DFT results

## wurtzite GaN, under 9 GPa pressure
GW (G0W0 from PBE) results
computed energy gap: 3.4 eV
observed: GaN (wurtzite, P63mc) at ambient pressure: band gap = 3.5 eV (300 K)

## InAl2N3 (space group P3m1)
GW (G0W0 from PBE) results
computed energy gap: 2.3 eV